{"compound": "amorphous InGaZnO4", "system": "O atom (bonded to 3 In and 1 Zn; 3.31 Å from the defect) at an O vacancy (charge +2; the missing O was bonded to 2 In and 1 Zn; nearest metals In at 1.9 Å, In at 2.3 Å, Zn at 2.4 Å, Ga at 3.4 Å and Ga at 3.5 Å)", "method": "r²SCAN", "remark": "such values missed their lab check; a learned potential made the glass; includes a lasting rearrangement of the glass", "quadrupole coupling C_Q of ¹⁷O [MHz]": -0.88, "field-gradient asymmetry η": 0.35}